Computed values

According to PET-OMAD-S (machine-learned potential), AgBi2S3Cl (space group P2_1/m, No. 11) ((001)-plane biaxial strain: +2%) has an E_strained − E_unstrained of 2.890 meV/atom and an average of the two in-plane principal stresses (tension taken as positive) of 0.959 GPa. According to GAM, Hg3Zn3SSe5 (space group P3m1, No. 156) ((0001)-plane biaxial strain: +2.4%) has an E_strained − E_unstrained of 6.890 meV/atom and an average of the two in-plane principal stresses (tension taken as positive) of 1.709 GPa. According to r2SCAN, HfRh5 (space group Cmmm, No. 65) ((100)-plane biaxial strain: -1.5%) (remark: doubtful) has an E_strained − E_unstrained of 8.129 meV/atom. At the r2SCAN level, K3SbO4 (space group P-43n, No. 218) ((001)-plane biaxial strain: -1.5%) shows an E_strained − E_unstrained of 2.689 meV/atom and an average of the two in-plane principal stresses (tension taken as positive) of -1.232 GPa. According to GFN1-xTB (tight binding), ordered Ga0.75Al0.125In0.125As0.875Sb0.125 (space group Cm, No. 8) ([001] axis strained uniaxially by -1.5%) has an E_strained − E_unstrained of 1.303 meV/atom and a longitudinal stress in uniaxial tension (+) or compression (−) of -1.124 GPa. According to MACE-MPA-0 (machine-learned potential), ordered Hf0.5Ti0.5Au4Zn3 (space group Cmmm, No. 65) ([100] axis strained uniaxially by +1.2%) has an E_strained − E_unstrained of 0.190 meV/atom and a longitudinal stress in uniaxial tension (+) or compression (−) of 0.299 GPa. At the MACE-MPA-0 (machine-learned potential) level, SrCu2O2 (space group I4_1/amd, No. 141) ((100)-plane biaxial strain: +2%) shows an E_strained − E_unstrained of 5.358 meV/atom and an average of the two in-plane principal stresses (tension taken as positive) of 2.712 GPa. According to PET-OMAD-S (machine-learned potential), Mg6TiO8 (space group Fm-3m, No. 225) ([001] axis strained uniaxially by -1%) has an E_strained − E_unstrained of 0.660 meV/atom and a longitudinal stress in uniaxial tension (+) or compression (−) of -2.134 GPa. According to PET-OMat-S (machine-learned potential), KAgCl3 (space group R-3c) (-1.6% biaxial strain in the (0001) plane) has an E_strained − E_unstrained of 1.931 meV/atom and an average of the two in-plane principal stresses (tension taken as positive) of -0.732 GPa. According to r2SCAN, Sr2Cu3O5 (space group Immm, No. 71) (-2.25% equibiaxial strain in (001), other strain components zero) (remark: doubtful) has an E_strained − E_unstrained of 13.62 meV/atom. According to rev-vdW-DF2, NbMoTe4 (space group P-3m1, No. 164) ((0001)-plane biaxial strain: +2%) (remark: doubtful: two programs disagree under rev-vdW-DF2) has an E_strained − E_unstrained of 7.976 meV/atom. According to SevenNet-0 (machine-learned potential), barium hexafluoroiridate(IV) (BaIrF6) (space group R-3m, No. 166) ([11-20] axis strained uniaxially by +1.5%) has an E_strained − E_unstrained of 0.278 meV/atom and a longitudinal stress in uniaxial tension (+) or compression (−) of 0.370 GPa.